{"formula": "YNbSn", "sg": "P4/nmm", "case": "(100) surface, 6.2 Å film", "xc": "PBEsol", "work function [eV]": 3.71}
{"formula": "Pd8GaGe2", "sg": "Immm", "case": "(001) surface, 11.6 Å film", "xc": "r²SCAN+SOC", "work function [eV]": 4.84}
{"formula": "PtAg2Cu3", "sg": "Pmmm", "case": "(110) surface, 6.6 Å film", "xc": "PBEsol", "work function [eV]": 4.94}
{"formula": "MnAsS4", "case": "germanium atom occupying an arsenic lattice site in a sheet, 1 in 6", "xc": "PBEsol", "work function [eV]": 5.66}
{"formula": "Ti2WNi", "sg": "P4/mmm", "case": "(110) surface, 8.8 Å film", "xc": "PBEsol", "work function [eV]": 4.48}
{"formula": "Mg7Sn", "sg": "I4/mmm", "case": "(100) surface, 4.5 Å film", "xc": "optB88-vdW", "work function [eV]": 3.20}
{"formula": "Zr4IrGa", "sg": "I422", "case": "(100) surface, 9.9 Å film", "xc": "r²SCAN+SOC", "work function [eV]": 3.23}
{"formula": "SrIrIn2", "sg": "Cmcm", "case": "(001) surface, 16.1 Å film", "xc": "PBEsol", "work function [eV]": 3.80}
{"formula": "HfAuAg", "case": "thin film exposing the (110) face, about 8 Å thick", "xc": "PBEsol", "work function [eV]": 4.46}
{"formula": "CrZrCN", "sg": "R3m", "case": "(11-20) surface, 4.7 Å film", "xc": "LDA", "remark": "not the ground state", "work function [eV]": 3.86}
{"formula": "La3CoAl3Si2", "sg": "P-62m", "case": "(10-10) surface, 18.4 Å film", "xc": "PBEsol", "work function [eV]": 2.80}
{"formula": "NbAu4", "sg": "I4/mmm", "case": "(101) surface, 8.6 Å film", "xc": "rev-vdW-DF2", "work function [eV]": 5.12}
{"formula": "MgPdAu6", "sg": "I4/mmm", "case": "(100) surface, 4.0 Å film", "xc": "PBEsol", "work function [eV]": 5.03}
{"formula": "Zr4Ag", "sg": "I4/mmm", "case": "(101) surface, 9.4 Å film", "xc": "HISS", "work function [eV]": 3.29}
{"formula": "Sc6ZnTe2", "sg": "P-62m", "case": "(10-10) surface, 20.0 Å film", "xc": "HISS", "work function [eV]": 3.33}
{"formula": "Sc3HfC2Sb2", "sg": "P3m1", "case": "(11-20) surface, 5.1 Å film", "xc": "r2SCAN", "work function [eV]": 3.84}